DFT results

According to r2SCAN+rVV10, NO on a free-standing WSe$_2$ monolayer (molecularly adsorbed at 0.66 per nm²) has a min. nonbonded d(N···Se), N in adsorbate, Se in surface of 3.20 Å and a largest N-O bond length change upon adsorption of 0.002 Å.